Simulation summary

Calculations on the band of the Si-H stretch of SiH bonded to two Si and Sn (one mode per cell) at the reacting site after the step H* + H* → H2(g) (at neighbouring atoms of two dimers in one row (Si-H and Sn-H)) on H-capped (001) face of silicon with 2×1 periodicity (2.4 nm² surface cell) with PBEsol (remark: the product may have lower forms) yield a ⟨d⟩ of the stretching bonds of 1.510 angstrom.